## MgAg4Sn (space group F-43m)
HSE06 results
density of states within about 0.2 eV of the Fermi energy: 0.152 states/eV per atom
arithmetic mean of the Voigt and Reuss shear moduli: 33.48 GPa
Young's modulus E in the Hill approximation: 87.14 GPa
elastic modulus C11: 105.3 GPa
elastic modulus C12: 57.14 GPa
elastic modulus C44: 41.73 GPa

## Si5CGe4 (space group I-4m2), at 12 GPa
HSE06 results
density of states within about 0.2 eV of the Fermi energy: 0.021 states/eV per atom

## HfTaNb2C2 (space group P3m1), on the lattice of TiTaNb2C2
PBEsol results
density of states within about 0.2 eV of the Fermi energy: 0.634 states/eV per atom
Drude plasma energy ħω_p averaged over directions: 3.270 eV
Drude plasma frequency for light polarized in the basal plane: 3.416 eV
intraband plasma energy for polarisation parallel to the c axis: 2.958 eV
orientationally averaged ρλ figure of merit: 15.08 10⁻¹⁶ Ω m²
resistivity–mean free path product in the basal plane: 14.05 10⁻¹⁶ Ω m²

## HfZrPb (space group P4/nmm), on the lattice of HfZrSn
BEEF-vdW results
density of states within about 0.2 eV of the Fermi energy: 0.745 states/eV per atom

## Cr3N (space group P-6m2), on the lattice of Co3N
PBEsol results
density of states within about 0.2 eV of the Fermi energy: 1.250 states/eV per atom
Fermi-surface average of vF: 2.224 10⁵ m/s

## RuGaGe (space group F-43m)
LDA results
density of states within about 0.2 eV of the Fermi energy: 0.545 states/eV per atom
Fermi-surface average of vF: 7.153 10⁵ m/s

## BaSrCuSb2 (space group Cmc2_1)
HISS results
density of states within about 0.2 eV of the Fermi energy: 0.502 states/eV per atom

## Ru5Al (space group P-62m), on the lattice of Cu5Al
r²SCAN+SOC results
density of states within about 0.2 eV of the Fermi energy: 1.035 states/eV per atom

## TiW3 (space group P4/mmm)
r²SCAN results
density of states within about 0.2 eV of the Fermi energy: 0.703 states/eV per atom
Fermi-surface average of vF: 5.803 10⁵ m/s
Drude plasma energy ħω_p averaged over directions: 6.955 eV
Drude plasma frequency for light polarized in the basal plane: 7.136 eV
intraband plasma energy for polarisation parallel to the c axis: 6.580 eV
orientationally averaged ρλ figure of merit: 7.171 10⁻¹⁶ Ω m²

## CuPtSb (space group F-43m)
rSCAN results
density of states within about 0.2 eV of the Fermi energy: 0.436 states/eV per atom
Fermi-surface average of vF: 9.367 10⁵ m/s

## inverse perovskite La3InO, at 1 GPa
r²SCAN results
density of states within about 0.2 eV of the Fermi energy: 0.579 states/eV per atom

## AgCu5 (space group P-62m)
BEEF-vdW results
density of states within about 0.2 eV of the Fermi energy: 0.311 states/eV per atom

## PdAuIn (space group Imma), on the lattice of NiAuIn
r²SCAN results
density of states within about 0.2 eV of the Fermi energy: 0.318 states/eV per atom

## Mn4Pd4Ge (space group I4/mmm)
PBEsol results
remark: not the ground state
density of states within about 0.2 eV of the Fermi energy: 0.778 states/eV per atom
DOS spin polarization near EF: -47.92 %
arithmetic mean of the Voigt and Reuss shear moduli: 48.47 GPa
Young's modulus E in the Hill approximation: 130.8 GPa
elastic modulus C11: 222.8 GPa
elastic modulus C12: 75.27 GPa

## Ca2AgSn (space group Fm-3m)
r²SCAN-L results
density of states within about 0.2 eV of the Fermi energy: 0.421 states/eV per atom
Fermi-surface average of vF: 5.554 10⁵ m/s

## CoAl4 (space group I4/m)
vdW-DF2 results
density of states within about 0.2 eV of the Fermi energy: 0.451 states/eV per atom